With HSE06 (partly with r2SCAN force constants) + T-matrix and Boltzmann transport, we obtain for interstitial As in alpha-Al2O3 (q = +3, defect density 1×10²⁰ cm⁻³, without phonon-carrier scattering) (remark: the same calculation in r2SCAN missed its lab check on dopants that give free carriers; the defect's scattering is probably a little low) an average inverse relaxation time for phonon-defect scattering at 2 THz (force-constant change ΔK only) of 1.5 ns⁻¹, an average inverse relaxation time for phonon-defect scattering at 3 THz (force-constant change ΔK only) of 8.1 ns⁻¹, an average inverse relaxation time for phonon-defect scattering at 4 THz (force-constant change ΔK only) of 33 ns⁻¹, an average inverse relaxation time for phonon-defect scattering at 6 THz (force-constant change ΔK only) of 330 ns⁻¹, an average inverse relaxation time for phonon-defect scattering at 8 THz (force-constant change ΔK only) of 320 ns⁻¹ and an average inverse relaxation time for phonon-defect scattering at 12 THz (force-constant change ΔK only) of 290 ns⁻¹.
Calculations on N2* on hexagonal La2O3(0001) hydroxylated to 10.0 OH per nm² (non-dissociative adsorption, θ = 0.83 nm⁻²) with r2SCAN+rVV10 (remark: one of several forms of this termination; the surface is metastable, as it has a lower form) yield a shortest bond from adsorbate N to surface La of 3.19 Å and a maximum change in N–N bond length upon adsorption of 0.001 Å.
Calculations on the gas-phase reaction SiCl(NMe2)3 → Si(NMe2)3 + Cl with a collision-limit estimate on ωB97M-V//PBE0-D3(BJ) (remark: not checked against measurements) yield a log₁₀ of the upper-bound high-pressure-limit rate coefficient in s⁻¹ at 200 °C of -38.8, a log₁₀ of the upper-bound high-pressure-limit rate coefficient in s⁻¹ at 300 °C of -29.0 and a log₁₀ of the upper-bound high-pressure-limit rate coefficient in s⁻¹ at 400 °C of -22.2.
Calculations on Hf(OtBu)4 adsorbed on Ru(0001), with a quarter layer of O in hcp hollows (2×2) (non-dissociative adsorption, θ = 0.57 nm⁻²) with r2SCAN+rVV10 (remark: not checked against measurements; a bond of the surface opens) yield an electronic adsorption energy ΔE_ads, exothermic negative of -1.95 eV.
Calculations on the gas-phase dissociative electron attachment e⁻ + RuH2F → RuH2⁻ + F with ωB97M-V//ωB97X-D3(BJ) (remark: not checked against measurements; a species has a lower, rearranged form) yield a thermodynamic threshold (T = 0 K) of 3.14 eV.
With PBE0-D3(BJ)//ωB97X-D3(BJ), we obtain for the gas-phase ion-pair formation e⁻ + BH2(SMe) → BH(SMe)⁺ + H⁻ + e⁻ (remark: not checked against measurements) a thermodynamic threshold (T = 0 K) of 10.91 eV.
Calculations on the gas-phase ligand exchange WF6 + SiH2I2 → WF5I + SiH2FI with transition-state theory with Eckart tunneling on r2SCAN-D4//ωB97X-D3(BJ) (remark: not checked against measurements) yield a decadic logarithm of the reaction rate constant in cm³ per molecule per second at 100 °C in the high-pressure limit of -32.2, a decadic logarithm of the reaction rate constant in cm³ per molecule per second at 200 °C in the high-pressure limit of -28.6, a decadic logarithm of the reaction rate constant in cm³ per molecule per second at 300 °C in the high-pressure limit of -26.2 and a decadic logarithm of the reaction rate constant in cm³ per molecule per second at 400 °C in the high-pressure limit of -24.5.
Calculations on Cl on S's site in free-standing monolayer GaS with HSE06 yield a preferred charge state when the Fermi level lies at the middle of the band gap of 1 e, a largest stable q (signed) of 1 e and a most negative thermodynamically stable charge of -1 e.
Calculations on phosphorus impurity at the Σ5 (210)[001] symmetric tilt boundary in fcc copper (occupying Cu lattice sites, 7.0 solutes per nm²) with r2SCAN + Landauer transport (remark: this method missed its lab check on pure metals' clean boundaries; the solute changed the boundary's structure; may not be converged) yield a solute-induced increase in specific grain boundary resistance of 0.681 fΩ m², a specific resistance of 0.822 fΩ m², a ⟨R⟩, average electron reflection probability of 48.8 % and a Landauer–Büttiker conductance per unit area of 0.5934 ×10¹⁵ S/m².
With r2SCAN+rVV10//rev-vdW-DF2, we obtain for the dissociation step *CNH → *NH + *C on the (110) facet of Mo (remark: the same calculation in rev-vdW-DF2 missed its lab check) a forward activation barrier from the adsorbed reactant of 0.99 eV.
Calculations on a free-standing 1.15 nm thick (111) film of Al in Fm-3m (5 atomic layers, with 7.3 F atoms/nm² adsorbed in an ordered layer on the top face, 300 K, current along [10-1]) with RPBE on rescaled r2SCAN geometries (remark: not checked against measurements) yield a ballistic-limit G/W of 16.0 G₀/nm, a ballistic conductance per unit area of 1.06 ×10¹⁵ S/m², a ballistic G/A as a fraction of the bulk value of 0.732, a conductivity relative to bulk at the same constant relaxation time of 0.508 and a ballistic conductance normalised by that of the bare film for the same transport direction of 0.788.
With r2SCAN+rVV10, we obtain for the reaction GeCl2(g) → GeCl2* (addition to dangling bonds; the Ge atom bridges the two sites) at the two atoms of one dimer (bare Ge and bare Ge) on clean Si(001)-(2×1) surface (2.36 nm² surface cell) (remark: not checked against measurements) a ΔE_rxn from the separated reactants to the product of -1.36 eV.
With one-shot HSE06 on r2SCAN+rVV10 orbitals and geometries, we obtain for an isolated slab with 8 metal-atom layers built from bulk P21/c ZrO2 in the (110) orientation (surface peroxide formed by adding 3 O to each face of the 39 Å² cell) (remark: not checked against measurements; the k-mesh can miss a band edge) an ionization energy averaged over both surfaces of 7.76 eV, an Eea averaged over the two sides of 3.10 eV and a calculated electronic band gap (counting any surface states) of 4.66 eV.
With r2SCAN+rVV10, we obtain for the reaction O-H* + GaCl3 → O-GaCl2* + HCl on amorphous SiO2 with 4.1 OH per nm² (1.45 nm² cell) (remark: one patch of a glass that a learned potential made; the reference surface relaxed to a lower form; the slab has a lower form) a H–Cl separation at the saddle point for the bond that forms of 1.42 Å, a Ga–O separation at the saddle point for the bond that forms of 1.86 Å, a dTS(O–H) of the bond cleaved in the reaction of 1.38 Å, a dTS(Ga–Cl) of the bond cleaved in the reaction of 2.49 Å, a lower limit of the transition-state imaginary frequency of 120 1/cm and a zero-point energy of the transition state less that of the separated reactants of -0.09 eV.
Calculations on the Re + Hg system (two neutral atoms in free space) (lowest-lying state found, measured from the free-atom dissociation limit) with scalar-relativistic r2SCAN (remark: not checked against measurements; lacks spin-orbit coupling, which matters here) yield an interatomic potential energy U(r) at r = 2 Å of 5.194 eV, an interatomic potential energy U(r) at r = 2.2 Å of 2.000 eV, an interatomic potential energy U(r) at r = 2.4 Å of 0.617 eV, an interatomic potential energy U(r) at r = 2.6 Å of 0.063 eV and an interatomic potential energy U(r) at r = 2.8 Å of -0.133 eV.
Calculations on H interstitial in amorphous Ga2O3 (realization no. 2 of the 180-atom cell) with HISS (remark: a learned potential made the glass; the activation energy is too high, to judge by measurements) yield a percolation barrier for migration, referenced to the deepest site, charge +1 of 1.26 eV.
Calculations on an O atom (bonded to 3 In and 1 Zn; 2.60 Å from the defect) at interstitial H (charge +1; as a hydroxyl; nearest metals Ga at 2.3 Å, Zn at 2.7 Å, In at 2.7 Å, Ga at 2.9 Å and In at 2.9 Å) in amorphous indium gallium zinc oxide with an atomic ratio of In:Ga:Zn = 1:3:2 with r2SCAN (remark: not checked against measurements; a learned potential made the glass; without the cell's charged background, about 0.2 eV higher per unit of positive charge; with the core hole its sign may differ) yield an initial-state contribution to the O 1s binding energy shift from the average over O atoms in the defect-free film of -0.04 eV and an O 1s binding energy shift without final-state effects, relative to the same atom in the absence of the defect of 0.07 eV.
Calculations on the reactant complex of the gas-phase reaction CoCp(CO) + C6H5OH → CoH(OC6H5)Cp(CO) (triplet; second reactant: a molecular model of a phenolic hydroxyl; surface modeled: an oxidised carbon mask, or a resist) with r2SCAN-D4//ωB97X-D3(BJ) (remark: not checked against measurements) yield an enthalpy relative to the separated reactants at 298 K of -26.4 kJ mol⁻¹.
Calculations on substitutional Ti_Hf in the TiN(001)-electrode/a-HfO2/TiN(001)-electrode stack (2.1 Å from the outermost atomic plane of the electrode at interface 1, coordinated by 1 N and 5 O, 8.6×10¹³ cm⁻²) with PBEsol (remark: one site in one model; only its sign was checked against measurements) yield a Δφbn (positive if EWF rises) of 0.12 eV.
With rev-vdW-DF2, we obtain for Al(dmap)Cl2 adsorbed on Al/Ni-terminated NiAl(110) (dmap: 1-dimethylamino-2-propoxide) (remark: an adsorbate has partly split) a shortest Al–Ni bond length between adsorbate and surface of 2.40 Å, a shortest bond from adsorbate Al to surface Al of 3.00 Å, a shortest O–Al bond length between adsorbate and surface of 1.89 Å, a shortest Cl–Al bond length between adsorbate and surface of 2.31 Å, a length of the C–C bond in the adsorbed state of 1.52 Å and an internal Al-O bond length of the adsorbate of 1.90 Å.
With PBEsol + Landauer transport, we obtain for the stack with 2 ML of (110) BCC Ta between bottom and top (110) BCC W (lowest layer listed first, strain within 2.7%, close-packed rows parallel) (remark: the same calculation in r2SCAN missed its lab check on sharp joins of pure metals; an idealized interface) a specific resistance of 1.05 fΩ m², a ⟨R⟩, average electron reflection probability of 47.8 % and a Landauer–Büttiker conductance per unit area of 0.4573 ×10¹⁵ S/m².
With PBE0-D3(BJ), we obtain for the gas-phase reaction [Ba(OEt)2]2 → 2 Ba(OEt)2 (remark: not checked against measurements) a ΔH_diss(298 K) of 196.1 kJ mol⁻¹ and an entropy of reaction at 298 K and 1 bar of 211 J/(mol K).
Calculations on an isolated pair of neutral H and Ru atoms (lowest electronic state found, positive if the Ru end is positive) with scalar-relativistic r2SCAN yield a dipole moment at a separation of 0.05 Å of 0.30 D, a dipole moment at a separation of 0.07 Å of 0.27 D, a dipole moment at a separation of 0.1 Å of 0.27 D, a dipole moment at a separation of 0.125 Å of 0.30 D, a dipole moment at a separation of 0.15 Å of 0.32 D and a dipole moment at a separation of 0.2 Å of 0.34 D.
Calculations on aqueous Hf-O scission with F⁻ as the etching species (Hf(OH)3-OHf(OH)3 cluster for HfO2) (no further explicit waters, etchant at 1 mol/L, a path on which the metal first binds the new group) with r2SCAN-D4/SMD//B3LYP-D4 (remark: this method missed its lab check; the metal has fewer neighbors than in many solids, so may react far more easily than its film; the metal may hold too few waters; with so few waters the separated reactants lie too high, so the etchant seems too reactive; ωB97M-V's barriers on metals are below measured ones; forms with a further bridge, which can be much lower, were left out) yield a largest free energy barrier at 25 °C measured from the reactants or any preceding minimum of 98.3 kJ mol⁻¹ and a log10 of the pseudo-first-order Eyring rate constant per bond in s⁻¹ at 25 °C and 1 mol/L etchant of -4.4.
With r2SCAN, we obtain for an In atom (with a share of the trapped electrons; neighbours O at 2.11, 2.24, 2.26 and 2.44 Å; nearest metal Zn at 2.74 Å; 1.89 Å from the defect) at an O vacancy (charge 0; the missing O was bonded to 1 In and 3 Zn; nearest metals Zn at 1.7 Å, In at 1.9 Å, Zn at 2.1 Å, Zn at 2.4 Å and Zn at 3.2 Å) in amorphous ternary oxide containing indium and zinc in a mole ratio of 1 to 3 (remark: a learned potential made the glass; it may ionize in a larger cell) a sphere-projected s population difference for the same atom (defective minus defect-free) of 0.15.
Calculations on the reaction Rh(EtCp)(cod)* + O* → Rh(cyclo[CH2CH2CHCHCH2CHCHCH])(EtCp)* + OH* on Rh(211) (cod: 1,5-cyclooctadiene) with r2SCAN+rVV10//rev-vdW-DF2 (remark: this method puts whole depositions too far uphill; the slab's lower magnetic state isn't used) yield a ΔEr (each adsorbed species calculated separately) of -1.28 eV.
With r2SCAN, we obtain for an O vacancy in amorphous In-Ga-Zn oxide (In:Ga:Zn = 10:1:1) (mean over O sites bonded to 3 In) (remark: a learned potential made the glass; not checked against measurements) a site energy relative to the O-site mean in charge state +2 of -0.12 eV.
Calculations on (001)-oriented polar orthorhombic ZrO2 (space group Pca2_1) between short-circuited carbon-terminated TaC(111) electrodes (tFE = 8 cation layers, B1-TaC strained to the FE lattice, abrupt monodomain model, P vs. cubic fluorite) with RPBE on r2SCAN+rVV10 geometries (remark: the same calculation in HSE06 missed its lab check; an electrode reconstructed) yield a conduction-band offset from the electrode Fermi level (P away from the interface) of 1.78 eV, an electron Schottky barrier height with polarization pointing toward the interface of 1.82 eV, a hole barrier Φh at the interface with negative bound polarization charge of 2.22 eV and a p-type SBH (polarization into the interface) of 2.18 eV.
With scalar-relativistic CCSD(T), we obtain for the Kr + Xe system (two neutral atoms in free space) (lowest-lying state found, measured from the free-atom dissociation limit) (remark: the same calculation in r2SCAN missed its lab check on noble gases' repulsion below 80 eV) an interatomic potential energy U(r) at r = 0.35 Å of 7735.5 eV, an interatomic potential energy U(r) at r = 0.4 Å of 5339.9 eV, an interatomic potential energy U(r) at r = 0.7 Å of 988.2 eV, an interatomic potential energy U(r) at r = 0.8 Å of 605.2 eV, an interatomic potential energy U(r) at r = 0.9 Å of 387.4 eV and an interatomic potential energy U(r) at r = 1 Å of 260.3 eV.
Calculations on the gas-phase dissociative ionization e⁻ + BOCl → BCl⁺ + O + 2 e⁻ with ωB97M-V//ωB97X-D3(BJ) (remark: not checked against measurements) yield a thermodynamic threshold (T = 0 K) of 18.12 eV.
With LAK, we obtain for TiPtSi in Pnma, orthorhombic (r2SCAN-relaxed structure, b < a < c) an a-axis ρ₀λ figure of merit in the constant-mean-free-path approximation of 134 ×10⁻¹⁶ Ω m², a resistivity–mean free path product for transport along b, constant-λ approximation of 77.8 ×10⁻¹⁶ Ω m², a ρ₀λ product along c (constant mean free path approximation) of 96.7 ×10⁻¹⁶ Ω m² and a constant-mean-free-path ρλ (harmonic mean over the three principal axes) of 97.9 ×10⁻¹⁶ Ω m².
Calculations on an (100)-oriented 180° domain boundary in polar orthorhombic Hf0.5Zr0.5O2, space group Pca2_1 (with the tetragonal pattern kept and the polar layers shifted by half a cell, cations ordered in planes that alternate along c, at -1% biaxial strain across the polar axis) with HSE06 on r2SCAN+rVV10 geometries (remark: not checked against measurements) yield a calculated electronic band gap (of a single domain, on the supercell's k-mesh) of 5.64 eV, a calculated electronic band gap (with the walls, on the supercell's k-mesh) of 5.60 eV, a valence-band edge shift with respect to the single domain of 0.02 eV and a conduction band edge relative to a single domain's of -0.02 eV.